r2SCAN+rVV10 run on 1T-PtS₂ finished: bulk modulus B = 50 GPa
r2SCAN run on Nb₂SSe₂ (P2₁/m) finished: formation energy per atom = -1.10 eV/atom
r2SCAN run on Ge₃LaV (112̄0) (P6₃/mmc) finished: E_surf = 1.29 J m-2
r2SCAN run on Al₂N₂O₃SiSr (012) (P2₁2₁2₁) finished: E_surf = 1.73 J m-2